Simulation summary

protolytic elimination of HCl from ZrHCl3 + H2 to form ZrH2Cl2 in the gas phase
functional: PBE0-D3(BJ)//ωB97X-D3(BJ)
remark: the same calculation in ωB97M-V missed its lab check on transition metals' reaction enthalpies
enthalpy of reaction at 298 K: 199.7 kJ/mol

adsorbate-free Ru (0001) facet, C atom (bonded to O and Co, and to 2 Ru of the surface) of intact adsorbed Co(CO)3(NO), adsorbate coverage of 0.99 per nm²
functional: PBEsol ΔSCF on r2SCAN+rVV10 geometries
remark: its lab check passed, but had no case like this; partly dissociated, with a bond stretched by over 18%
C 1s binding energy (referenced to the Fermi level, calibrated to one measured line): 285.58 eV

slab of Ge(111) whose top-layer atoms are each capped with one F, etch step (*Ge)2GeF2 + H(g) → (*Ge)GeHF2 + *Ge• (H• breaking the Ge-Ge back bond; once the site has reacted with 1 F2), 1.25 nm² surface cell
functional: rev-vdW-DF2//r2SCAN+rVV10
remark: not checked against measurements; an adsorbed atom starts beneath the surface
energy change on forming the product from the separated reactants: -1.48 eV
energy of reaction from isolated reactants to product at the most favorable site sampled: -1.73 eV

a-ZrO2, reaction Zr-O + H2S → Zr-SH + H-O of one molecule with one Zr-O bond, one scissile bond of 2.23 Å picked for a low-energy TS, attacked Zr centre bearing 6 O, departing O bearing 4 Zr at 96°, 100° and 121° to the scissile bond
functional: PBE0-D3(BJ) on r2SCAN+rVV10 geometries
remark: a learned potential made the glass
calculated Eg(Γ) before the molecule arrives: 6.01 eV
calculated Γ-point band gap of the supercell in the pre-reaction complex: 5.39 eV

In diffusion along the coincidence interface between Rh (111) and the O-terminated (0001) face of α-quartz SiO2, 13:4 surface unit cells, twist angle 13.9°, in-plane strain in SiO2 of -1.5% and -1.5%
functional: RPBE
remark: the same calculation in r2SCAN missed its lab check; an idealized interface; metastable, as the host can rebuild around the defect; may depend on the cell's width
energy barrier for In interstitial or interstitialcy migration along [-101]: 1.27 eV
energy barrier for In interstitial or interstitialcy migration along [1-21]: 1.27 eV

diffusion of the interstitial O along the Σ7 (321)[-111] symmetric tilt grain boundary in CsCl-type RuAl
functional: PBEsol
remark: not checked against measurements
defect segregation energy with respect to bulk RuAl (negative = bound): -1.03 eV

a-Nb2O5, reaction Nb-O + CH3OH → Nb-OCH3 + H-O of one molecule with one Nb-O bond, attack on Nb bonded to 7 O, cleaving one typical 2.05 Å bond to O that bridges 2 Nb at 110°
functional: r2SCAN on r2SCAN+rVV10 geometries
remark: barely checked against measurements; a learned potential made the glass; other bonds change too; probably about 0.2 eV too low, to judge by coupled cluster on molecules; the search is unsure in glasses with a metal; includes the molecule's move from another atom, where it may react more easily; the attacked bond doesn't fully break
Ea (from the molecule's lowest state next to the bond): 1.36 eV

the reaction HfH(cyclo[CCHCHCHCH])(NH)Cl* → Hf(cyclo[CCHCHCHCH])(NH)Cl* + H* on Hf/N-terminated HfN(100)
functional: harmonic transition-state theory on rev-vdW-DF2
remark: this method missed its lab check on barriers
log₁₀ of the forward rate constant kf (s⁻¹) at 200 °C: 5.7
log₁₀ of the forward rate constant kf (s⁻¹) at 300 °C: 6.9
log₁₀ of the forward rate constant kf (s⁻¹) at 400 °C: 7.7
log10 of the backward rate constant in site⁻¹ s⁻¹ at 300 °C and unit coverages: 9.9

hydroxylated (001) surface of anatase TiO2 with 4.7 terminal OH groups per nm², O atom (in C6H15O3Ti; bonded to C and Ti, and to Ti of the surface) of the adsorbed product of the step O-H* + Ti(OEt)4 → O-Ti(OEt)3* + EtOH, adsorbate coverage of 0.78 per nm²
functional: PBEsol ΔSCF on r2SCAN+rVV10 geometries
remark: its lab check passed, but had no case like this; the real surface's full reconstruction is left out; the product may have lower forms
binding energy Eb of the oxygen 1s level with respect to the vacuum level of the surface without adsorbates (calibrated to one measured line): 537.05 eV
ΔBE(O 1s) vs. the substrate peak: 1.36 eV

β-Si3N4(0001) with NH2 and NH coverages of 6.0 and 6.0 nm⁻², band of the twist of NH2 bonded to Hf and Si (mixed with the wag of NH2 bonded to Hf and Si; the higher in wavenumber of 2 such; one mode per cell) at the reacting site before the step N-H* + N-Hf(NH2)3* → (N)2Hf(NH2)2* + NH3 (earlier: HfCl4 binds at N-H and loses Cl as HCl, then NH3 replaces the grafted group's Cl with NH2, releasing HCl (three times)), cell area 1.5 nm²
functional: r2SCAN+rVV10
remark: not checked against measurements
IR intensity per cell from the dynamic dipole normal to the surface: 15 km/mol

the gas-phase ligand exchange WHF5 + AlH3 → WH2F4 + AlH2F
functional: r2SCAN-D4//ωB97X-D3(BJ)
remark: not checked against measurements
enthalpy of reaction at 298 K: -85.1 kJ/mol

Ta(CH3)3Cl2* → Ta(CH3)2Cl2* + CH3* on Al-terminated Al3Ta(110) with 3.6 CH3CH(CH2)CH3 nm⁻² preadsorbed, surface cell area 1.4 nm²
functional: harmonic transition-state theory on r2SCAN+rVV10//rev-vdW-DF2
remark: the same calculation in rev-vdW-DF2 missed its lab check on clean surfaces' barriers; may be too fast, as any rise to the separated fragments isn't counted; DFT didn't follow the whole path
log₁₀ of the forward rate constant kf (s⁻¹) at 200 °C: -0.3
log₁₀ of the forward rate constant kf (s⁻¹) at 300 °C: 1.8
log₁₀ of the forward rate constant kf (s⁻¹) at 400 °C: 3.3
log10(sr) at 300 °C, with sr the reactive sticking coefficient without blocking by the layer: -11.7

bixbyite In2O3 (Ia-3), N on O's site next to Zn on In's site, charge +1, spin 1/2, on the In site with 6 O at a mean 2.19 Å, about C1 symmetry, nucleus: In with 5 O at 2.12 to 2.24 Å and 1 N at 2.29 Å, 2.29 Å from the atom with the most spin
functional: PBEsol on HSE06 geometries
remark: the sign means little, as η is near 1
CQ(¹¹⁵In): -107 MHz

initially bare Cu(111), after adsorbing 18.2 Br per nm², removal of one surface atom as CuBr2(g), 0.66 nm² cell
functional: RPBE//r2SCAN+rVV10
remark: not checked against measurements; a lower structure may exist; a rebuilt layer, which a real surface needn't reach; an upper bound
E_rem, lowest value among the sites found, any ligands sourced from the surface: -0.13 eV

Y- and W-codoped o-Hf0.5Zr0.5O2 (Pca2₁), Y at 6.25% and W at 3.12% of the cation sublattice, stress-free, Zr15Hf14Y2WO64 SQS supercell, one configuration
functional: LDA
remark: not checked against measurements
average high-frequency dielectric constant ε∞: 5.37

bare (110)-oriented Mo, band of the rock of CH3 bonded to Al and Mo (the higher in wavenumber of 2 such; one mode per cell) at the reacting site after the step AlMe3 → AlMe2* + Me*, cell area 1.1 nm²
functional: rev-vdW-DF2
remark: not checked against measurements; the product may have lower forms
IR intensity per cell from the dynamic dipole normal to the surface: 0.0 km/mol